Simulation summary

evGW0 predicts that monoclinic Be2PN3 [Cc] has a theoretical band gap E_g of 5.96 eV. r²SCAN+rVV10 predicts that orthorhombic Al2CuCsTe4 [Ama2] has a theoretical direct gap E_g^dir of 1.39 eV.